rev-vdW-DF2 run on SiH3OC(CH3)(CHC(CH3)(O)) adsorbed on Sc/Si-terminated ScSi(010) (axes c < a < b) (remark: the program warned about an electronic state; a lower, chelated state may have been missed) finished: zero-point energy change on adsorption = -0.1 eV, net Bader charge on the adsorbate = -2.10 e, work function change on adsorption (one adsorbate per 1.16 nm²) = 0.57 eV, highest harmonic wavenumber of the adsorbate = 3063 cm-1
r2SCAN on r2SCAN+rVV10 geometries run on Si(100)-(2×1), with one OH and one H on each dimer, and every OH on the same side of the row, N atom (bonded to 2 C and Ta; N-C 1.45 to 1.46 Å, N-Ta 1.98 Å) of intact adsorbed Ta(NMe2)5, coverage 0.85 per nm² finished: Bader charge of N (ground state) = -1.26 e, Bader charge of N (with the core hole, counting its charge) = -1.19 e, adsorbate's gain of Bader electrons with the core hole (which overstates the charge transfer) = 0.12
r2SCAN-D4//ωB97X-D3(BJ) run on reaction CHBr₃(g) + e⁻ → CBr₃(g) + H⁻(g) (remark: not checked against measurements) finished: thermochemical threshold energy at 0 K = 3.05 eV
rev-vdW-DF2 on r2SCAN+rVV10 geometries run on a-SiCN:H (39 at.% H, Si₃₆N₂₂C₂₈H₅₄), reaction Si-C + HF → Si-F + H-C of one molecule with one Si-C bond, at one 1.89 Å Si–C bond selected for a low-energy product, attacked Si coordinated by 1 H, 1 N and 2 C, leaving C by 1 H and 3 Si at 90°, 110° and 146° to that bond (remark: not checked against measurements; the glass is a bond-switching model) finished: energy of the molecule beside the bond before it reacts (relative to the free gas and the empty glass) = -0.32 eV
unimolecular rate theory on PBE0-D3(BJ) run on gaseous Zr(N(CH3)2)4, N₂ bath gas at 100 Pa, reactant at 10 Pa (remark: the same calculation in ωB97M-V missed its lab check on main-group rates) finished: log10 of an upper bound on the total one-step unimolecular decomposition rate in s⁻¹ (100 °C) = -12.9, log10 of an upper bound on the total one-step unimolecular decomposition rate in s⁻¹ (200 °C) = -6.7, log10 of an upper bound on the total one-step unimolecular decomposition rate in s⁻¹ (300 °C) = -2.3, log10 of an upper bound on the total one-step unimolecular decomposition rate in s⁻¹ (400 °C) = 0.8, temperature at which an upper bound on the total one-step unimolecular decomposition rate reaches 0.01 s⁻¹ = 310 °C
RPBE + Boltzmann transport run on Ta3Be2 in P4/mbm (remark: the same calculation in r2SCAN missed its lab check; the phonons aren't converged; the mean free path is too short for Boltzmann transport to be reliable) finished: phonon-limited resistivity at 373 K (along a) = 51.4 μΩ cm, phonon-limited resistivity at 373 K (along c) = 29.4 μΩ cm, phonon-limited resistivity at 373 K (averaged over directions) = 41.1 μΩ cm
PBEsol run on single Ir adatom at an W-substituted B-type step of Ir(111), with every second edge atom replaced by W (remark: the added element's arrangement is assumed) finished: energy at the step's foot relative to the terrace = -1.394 eV
rev-vdW-DF2 run on the reaction CH2CH* → C2H2* + H* on Si-terminated MnP-type RhSi(011) (axes b < a < c) (remark: not checked against measurements) finished: reaction energy (each species adsorbed separately) = 0.05 eV